Calculated properties

r2SCAN+rVV10 gives tetragonal Li2Ti2NbF15 (I4/m, #87) a modulus of rigidity (G) of 19.2 GPa and an E of 47.6 GPa.
r2SCAN+U gives monoclinic Cs3RbNi2O6 (Pm, #6) a formation enthalpy of -1.1 eV per atom.
r2SCAN+rVV10 predicts that TaReS2I2 (Imm2) has an atomic volume of 23 Å^3/atom.
r2SCAN+rVV10 gives hexagonal Na2ThS3 (P63/mmc, #194) a total magnetic moment per atom of 0.2 μ_B/atom.
DFT (r2SCAN) predicts that hexagonal HfMnSi (P-62m, #189) has a calculated density of 9.21 g/cm^3, an atomization energy per atom of 5.47 eV per atom and a density of states at the Fermi energy of 0.346 per eV per atom.
G0W0 from r2SCAN, before the exciton gives trigonal SrZn2P2 (P-3m1, #164) a calculated QP gap E_g (G₀W₀, no e–h interaction) of 1.67 eV.
r2SCAN+U predicts that Li2CoGeO4 (Pmn21) has a formation enthalpy of -2.0 eV per atom.
hybrid DFT (HSE06) predicts that Cs2AuBi (Cmcm) has a calculated smallest direct band-gap energy E_g,dir of 1.34 eV.
DFT (PBE) gives orthorhombic Ta4Cu5Al3 (Amm2, #38) an atomic volume of 14 Å^3/atom.
r2SCAN+rVV10 predicts that rhombohedral Na2TiBr6 (R3, #146) has a calculated electronic band gap of 1.9 eV.
DFT (r2SCAN) gives monoclinic Ag2TeO6 (C2/m, #12) a calculated density of 6.68 g/cm^3, a formation energy ΔE_cp relative to the most competing phases of 216 meV atom⁻¹, an atomization energy per atom of 3.10 eV per atom and a density of states at the Fermi energy of 0.24 per eV per atom.
DD-RSH-CAM with spin-orbit coupling predicts that orthorhombic ordered In0.2Al0.8P (Pna21, #33) has a calculated electronic band gap of 2.8 eV.
DFT (PBE) gives TbMg3 (Fm-3m) (remark: 4f moments left out) a total magnetic moment per atom of 0.0 μ_B/atom.
hybrid DFT (HSE06) gives tetragonal Cs2V5O13 (I4mm, #107) a calculated smallest direct band-gap energy E_g,dir of 2.48 eV.
r2SCAN+rVV10 predicts that trigonal La2PBr2 (P-3m1, #164) has a formation enthalpy of -2.1 eV per atom.
r2SCAN+U predicts that monoclinic CaFe3O6 (C2/m, #12) has a total magnetic moment per atom of 0.4 μ_B/atom.